Calculated properties

Calculations on WTi3 (space group Cmmm) with DFT (PBEsol) (remark: without LO-TO splitting) yield an ω_max(Γ) of 187 1/cm.

With DD-PBE0, we obtain for ordered Rb0.5Cs0.5InSe2 (space group P-6m2) (same cell size and shape as RbCsSc2Se4) a calculated lowest direct bandgap of 2.398 eV.

In experiments on unstrained GaN (2H, P63mc), the band gap is 3.44 eV (direct). With sX-LDA, we obtain for rock-salt GaN (space group Fm-3m) (+1% uniaxial strain along [001]) a calculated lowest direct bandgap of 3.490 eV.

Calculations on Cs2AgRhF6 (space group Fm-3m) with PET-MAD-S 1.6+D3(BJ) (machine-learned potential) yield a speed of sound (longitudinal, polycrystalline) of 3.672 km/s, an aggregate shear-wave velocity VS of 1.692 km/s and an elastic-constant Debye temperature TD of 220.0 K.